DFT results

[PBE0-D3(BJ)/SMD//B3LYP-D4] acid hydrolysis of the Cd–S bond in the CdS cluster model Cd(OH)(H2O)2-SH by aqueous H3O⁺, 3 extra explicit H2O, [etchant] = 1 M, hydrolysis pathway (remark: this method missed its lab check; the metal has fewer neighbors than in many solids, so may react far more easily than its film; the metal may hold too few waters; ωB97M-V's barriers on metals are below measured ones): Gibbs free energy barrier at 25 °C (largest rise from the reactants or any preceding minimum) = 56.8 kJ/mol, log10(k_Eyring/s⁻¹) per bond at 25 °C with 1 mol/L etchant = 2.8
[PBE0-D3(BJ)/SMD//B3LYP-D4] aqueous cleavage of the Si-Si bond of Si(OH)3-SiH2PH2 (a cluster model of phosphorus-doped silicon) by OH⁻, extra explicit waters: 3, etchant: 1 M, mechanism: associative (remark: this method missed its lab check): Gibbs free energy barrier at 25 °C (largest rise from the reactants or any preceding minimum) = 59.8 kJ/mol, log10(k_Eyring/s⁻¹) per bond at 25 °C with 1 mol/L etchant = 2.3
[r2SCAN-D4/SMD//B3LYP-D4] Si cluster model Si(SiH3)3-H undergoing Si-H oxidation by H2O2 in water, explicit solvation by 4 further H2O, 1 mol/L etchant, a pathway other than the lowest identified, oxidation proceeding in one step (remark: this method missed its lab check): Gibbs free energy barrier at 25 °C (largest rise from the reactants or any preceding minimum) = 101.5 kJ/mol
[ωB97M-V/C-PCM//B3LYP-D4] the aqueous cleavage of the Si-Si bond of Si(SiH3)(OH)2-SiH3 (a cluster model of silicon) by F⁻, 1 further explicit water, etchant at 1 mol/L, associative path (remark: this method missed its lab check; with so few waters the barrier may be far off): Gibbs free energy barrier at 25 °C (largest rise from the reactants or any preceding minimum) = 18.4 kJ/mol, log10(k_Eyring/s⁻¹) per bond at 25 °C with 1 mol/L etchant = 9.6